Computed values

Dy-doped antipolar orthorhombic Pbca ZrO$_{2}$ with 12.5% Dy on the cation sites and 3.12% charge-compensating O vacancies on the O sites, relaxed lattice parameters and positions (zero stress), one Zr$_{28}$Dy$_{4}$O$_{62}$ SQS, no configurational averaging / PBEsol (remark: not checked against measurements; a more distorted form of the stress-free polar phase is lower) / total energy difference with respect to the polar Pca2_1 polymorph -14.2 meV per formula unit
Gd,Ge-codoped t-Hf$_{0.5}$Zr$_{0.5}$O$_{2}$ (P42/nmc) with 6.25% Gd and 3.12% Ge on the cation sublattice and 1.56% of O sites vacant for charge compensation, relaxed lattice parameters and positions (zero stress), one Zr$_{15}$Hf$_{14}$Gd$_{2}$GeO$_{63}$ SQS, no configurational averaging / r²SCAN (remark: the same calculation in r2SCAN+rVV10 missed its lab check) / total energy difference with respect to the polar Pca2_1 polymorph -6.4 meV per formula unit
monoclinic (P21/c) HfO2 with Se on 6.25% of the anion sites, stress-free, Hf32O60Se4 cell / HSE06 on r2SCAN+rVV10 geometries (remark: not checked against measurements) / total energy difference with respect to the polar Pca2_1 polymorph -78.0 meV per formula unit
antipolar orthorhombic (Pbca) ZrO2 with B on 12.5% of the cation sites and compensating vacancies on 3.12% of the O sites, stress-free, one quasi-random Zr28B4O62 cell / PBEsol (remark: not checked against measurements; the polar phase is strongly distorted) / total energy difference with respect to the polar Pca2_1 polymorph 1.8 meV per formula unit
antipolar orthorhombic (Pbca) HfO$_{2}$ doped with 12.5 cat.% Ce, relaxed lattice parameters and positions (zero stress), one Hf$_{28}$Ce$_{4}$O$_{64}$ SQS, no configurational averaging / r2SCAN+rVV10 (remark: not checked against measurements) / total energy difference with respect to the polar Pca2_1 polymorph -9.1 meV per formula unit
Gd,Ti-codoped t-ZrO$_{2}$ (P42/nmc) with 12.5% Gd and 6.25% Ti on the cation sublattice and 3.12% of O sites vacant for charge compensation, relaxed lattice parameters and positions (zero stress), one Zr$_{26}$Gd$_{4}$Ti$_{2}$O$_{62}$ SQS, no configurational averaging / r²SCAN (remark: the same calculation in r2SCAN+rVV10 missed its lab check; the polar phase is strongly distorted) / total energy difference with respect to the polar Pca2_1 polymorph -26.7 meV per formula unit
antipolar orthorhombic (Pbca) ZrO2 with Ce on 12.5% of the cation sites, with the dopants clustered on neighbouring sites, Zr$_{28}$Ce$_{4}$O$_{64}$ supercell, cell shape and volume relaxed to zero stress / LDA (remark: not checked against measurements) / total energy difference with respect to the polar Pca2_1 polymorph -7.3 meV per formula unit
tetragonal P42/nmc ZrO$_{2}$ with Cd substituting 3.12% of the cation sites and charge-compensating vacancies on 1.56% of the O sites, relaxed lattice parameters and positions (zero stress), one Zr$_{31}$CdO$_{63}$ SQS, no configurational averaging / HSE06 on r2SCAN+rVV10 geometries (remark: the same calculation in r2SCAN+rVV10 missed its lab check) / total energy difference with respect to the polar Pca2_1 polymorph 22.4 meV per formula unit
antipolar o-Hf$_{0.5}$Zr$_{0.5}$O$_{2}$ (Pbca) containing 3.12% La and 3.12% Ga on a cation basis plus compensating V_O on 1.56% of the O sublattice, relaxed lattice parameters and positions (zero stress), one Hf$_{15}$Zr$_{15}$LaGaO$_{63}$ SQS, no configurational averaging / r²SCAN (remark: not checked against measurements) / total energy difference with respect to the polar Pca2_1 polymorph -14.4 meV per formula unit
antipolar orthorhombic (Pbca) HfO$_{2}$ doped with 3.12 cat.% Si, relaxed lattice parameters and positions (zero stress), one Hf$_{31}$SiO$_{64}$ SQS, no configurational averaging / PBEsol (remark: not checked against measurements) / total energy difference with respect to the polar Pca2_1 polymorph -3.3 meV per formula unit
non-polar orthorhombic (Pbcn) HfO2 with Al on 6.25% of the cation sites, Ti on 3.12% of the cation sites and compensating vacancies on 1.56% of the O sites, stress-free, one quasi-random Hf29Al2TiO63 cell / PBEsol (remark: not checked against measurements) / total energy difference with respect to the polar Pca2_1 polymorph 44.1 meV per formula unit
tetragonal (P42/nmc) HfO2 with La on 12.5% of the cation sites and Nb on 12.5% of the cation sites, stress-free, one quasi-random Hf24La4Nb4O64 cell / HSE06 on r2SCAN+rVV10 geometries (remark: the same calculation in r2SCAN+rVV10 missed its lab check) / total energy difference with respect to the polar Pca2_1 polymorph -32.8 meV per formula unit
Gd/F co-substituted tetragonal Hf$_{0.5}$Zr$_{0.5}$O$_{2}$ of space group P42/nmc, with Gd on 3.12% of cation sites and F on 1.56% of anion sites, relaxed lattice parameters and positions (zero stress), one Zr$_{16}$Hf$_{15}$GdO$_{63}$F SQS, no configurational averaging / r²SCAN (remark: the same calculation in r2SCAN+rVV10 missed its lab check) / total energy difference with respect to the polar Pca2_1 polymorph 54.2 meV per formula unit
t-phase ZrO$_{2}$ (space group P42/nmc) with 6.25 cation% In and 6.25 cation% Nb, relaxed lattice parameters and positions (zero stress), one Zr$_{28}$In$_{2}$Nb$_{2}$O$_{64}$ SQS, no configurational averaging / r²SCAN (remark: the same calculation in r2SCAN+rVV10 missed its lab check) / total energy difference with respect to the polar Pca2_1 polymorph 28.4 meV per formula unit
tetragonal P42/nmc Hf$_{0.5}$Zr$_{0.5}$O$_{2}$ with Mg substituting 3.12% of the cation sites and charge-compensating vacancies on 1.56% of the O sites, relaxed lattice parameters and positions (zero stress), one Zr$_{16}$Hf$_{15}$MgO$_{63}$ SQS, no configurational averaging / r2SCAN+rVV10 (remark: this method missed its lab check) / total energy difference with respect to the polar Pca2_1 polymorph 37.6 meV per formula unit
Y,Sc-codoped t-HfO$_{2}$ (P42/nmc) with 3.12% Y and 3.12% Sc on the cation sublattice and 1.56% of O sites vacant for charge compensation, relaxed lattice parameters and positions (zero stress), one Hf$_{30}$YScO$_{63}$ SQS, no configurational averaging / r²SCAN (remark: the same calculation in r2SCAN+rVV10 missed its lab check; the tetragonal cell is distorted, and is tetragonal only on average) / total energy difference with respect to the polar Pca2_1 polymorph 41.1 meV per formula unit
tetragonal P42/nmc ZrO$_{2}$ with Ni substituting 6.25% of the cation sites and charge-compensating vacancies on 3.12% of the O sites, relaxed lattice parameters and positions (zero stress), one Zr$_{30}$Ni$_{2}$O$_{62}$ SQS, no configurational averaging / LDA (remark: the same calculation in r2SCAN+rVV10 missed its lab check) / total energy difference with respect to the polar Pca2_1 polymorph -35.3 meV per formula unit
antipolar orthorhombic (Pbca) ZrO2 with Ce on 12.5% of the cation sites, stress-free, one quasi-random Zr28Ce4O64 cell / PBEsol (remark: not checked against measurements) / total energy difference with respect to the polar Pca2_1 polymorph -1.9 meV per formula unit
monoclinic (P21/c) HfO2 with Lu on 3.12% of the cation sites and Nb on 3.12% of the cation sites, stress-free, one quasi-random Hf30LuNbO64 cell / r2SCAN+rVV10 (remark: not checked against measurements) / total energy difference with respect to the polar Pca2_1 polymorph -42.1 meV per formula unit
nonpolar orthorhombic Pbcn HfO$_{2}$ co-doped with 3.12% La on the cation sublattice and 1.56% F on the anion sublattice, relaxed lattice parameters and positions (zero stress), one Hf$_{31}$LaO$_{63}$F SQS, no configurational averaging / r2SCAN+rVV10 (remark: not checked against measurements) / total energy difference with respect to the polar Pca2_1 polymorph 61.6 meV per formula unit
monoclinic HfO$_{2}$, space group P21/c, with Sc on 3.12% and Ta on 3.12% of cation sites, relaxed lattice parameters and positions (zero stress), one Hf$_{30}$ScTaO$_{64}$ SQS, no configurational averaging / LDA (remark: not checked against measurements) / total energy difference with respect to the polar Pca2_1 polymorph -50.5 meV per formula unit
monoclinic (P21/c) Hf$_{0.5}$Zr$_{0.5}$O$_{2}$ with Y on 12.5% and Ge on 6.25% of cation sites and compensating vacancies on 3.12% of O sites, relaxed lattice parameters and positions (zero stress), one Hf$_{13}$Zr$_{13}$Y$_{4}$Ge$_{2}$O$_{62}$ SQS, no configurational averaging / HSE06 on r2SCAN+rVV10 geometries (remark: not checked against measurements) / total energy difference with respect to the polar Pca2_1 polymorph -32.5 meV per formula unit
monoclinic (P21/c) HfO$_{2}$ with Y on 6.25% and Sc on 6.25% of cation sites and compensating vacancies on 3.12% of O sites, relaxed lattice parameters and positions (zero stress), one Hf$_{28}$Y$_{2}$Sc$_{2}$O$_{62}$ SQS, no configurational averaging / HSE06 on r2SCAN+rVV10 geometries (remark: not checked against measurements) / total energy difference with respect to the polar Pca2_1 polymorph -61.6 meV per formula unit
antipolar orthorhombic (Pbca) Hf0.5Zr0.5O2 with Sm on 6.25% of the cation sites and compensating vacancies on 1.56% of the O sites, stress-free, one quasi-random Hf15Zr15Sm2O63 cell / HSE06 on r2SCAN+rVV10 geometries (remark: not checked against measurements) / total energy difference with respect to the polar Pca2_1 polymorph -5.4 meV per formula unit
antipolar orthorhombic (Pbca) ZrO$_{2}$ doped with 6.25 cat.% Ge, relaxed lattice parameters and positions (zero stress), one Zr$_{30}$Ge$_{2}$O$_{64}$ SQS, no configurational averaging / HSE06 on r2SCAN+rVV10 geometries (remark: not checked against measurements) / total energy difference with respect to the polar Pca2_1 polymorph 27.2 meV per formula unit
antipolar orthorhombic (Pbca) ZrO2 with Lu on 6.25% of the cation sites and Ta on 6.25% of the cation sites, stress-free, one quasi-random Zr28Lu2Ta2O64 cell / r2SCAN+rVV10 (remark: not checked against measurements) / total energy difference with respect to the polar Pca2_1 polymorph -14.4 meV per formula unit
antipolar orthorhombic HfO$_{2}$ (space group Pbca) in which yttrium substitutes for 6.25% of the cations and fluorine for 3.12% of the anions, relaxed lattice parameters and positions (zero stress), one Hf$_{30}$Y$_{2}$O$_{62}$F$_{2}$ SQS, no configurational averaging / LDA (remark: not checked against measurements) / total energy difference with respect to the polar Pca2_1 polymorph -16.0 meV per formula unit
non-polar orthorhombic (Pbcn) HfO2 with N on 6.25% of the anion sites and compensating vacancies on 3.12% of the O sites, Hf$_{32}$O$_{58}$N$_{4}$ supercell, cell shape and volume relaxed to zero stress / HSE06 on r2SCAN+rVV10 geometries (remark: not checked against measurements) / total energy difference with respect to the polar Pca2_1 polymorph 79.2 meV per formula unit
antipolar orthorhombic (Pbca) HfO2 with Lu on 12.5% of the cation sites and compensating vacancies on 3.12% of the O sites, stress-free, one quasi-random Hf28Lu4O62 cell / HSE06 on r2SCAN+rVV10 geometries (remark: not checked against measurements) / total energy difference with respect to the polar Pca2_1 polymorph -2.5 meV per formula unit
O-deficient, Al-doped monoclinic HfO$_{2}$ (P21/c), 12.5% of cation sites holding Al and 3.12% of O sites empty for charge neutrality, relaxed lattice parameters and positions (zero stress), one Hf$_{28}$Al$_{4}$O$_{62}$ SQS, no configurational averaging / r²SCAN (remark: not checked against measurements; a more distorted form of the stress-free polar phase is lower) / total energy difference with respect to the polar Pca2_1 polymorph -59.0 meV per formula unit
O-deficient, Sr-doped monoclinic ZrO$_{2}$ (P21/c), 9.38% of cation sites holding Sr and 4.69% of O sites empty for charge neutrality, relaxed lattice parameters and positions (zero stress), one Zr$_{29}$Sr$_{3}$O$_{61}$ SQS, no configurational averaging / PBEsol (remark: not checked against measurements) / total energy difference with respect to the polar Pca2_1 polymorph -25.9 meV per formula unit
Nb,N-codoped monoclinic HfO$_{2}$ (P21/c) with Nb on 6.25% of cation sites and N on 3.12% of anion sites, relaxed lattice parameters and positions (zero stress), one Hf$_{30}$Nb$_{2}$O$_{62}$N$_{2}$ SQS, no configurational averaging / LDA (remark: not checked against measurements) / total energy difference with respect to the polar Pca2_1 polymorph -59.1 meV per formula unit